Compound, Symmetry, Method, Free-carrier plasma frequency [eV], Root-mean-square Fermi velocity [×10⁵ m/s], Bulk resistivity × electron mean free path [×10⁻¹⁶ Ω m²], Minimum plasma frequency [eV], Maximum Drude plasma frequency [eV], ρλ along the most favorable axis [×10⁻¹⁶ Ω m²]
tetragonal In2IrMgBa, "P4/mmm, #123", r2SCAN meta-GGA, 2.57, 3.99, 32.8, 2.45, 2.78, 29.3
La2IrPt3Ge4, P-4m2, r2SCAN meta-GGA, 3.83, 4.30, 15.3, 1.88, 4.49, 11.2